Compound	System	Theory	Remark	E_c,int from the path's maximum slope, forward direction [MV/cm]	Ideal coercive field from the steepest point of the switching energy profile, backward [MV/cm]
polar orthorhombic (Pca21) HfO2 with Sn on 12.5% of the cation sites	stress-free, one quasi-random Hf28Sn4O64 cell, uniform polarization reversal with the polar and spacer layers swapping roles	PBEsol	the same calculation in r2SCAN+rVV10 missed its lab check; real films switch at far lower fields	12.9	13.3